When Fe4MnO8Zn [No. 216] is calculated with r2SCAN, the unit-cell parameter a is 8.506 Å.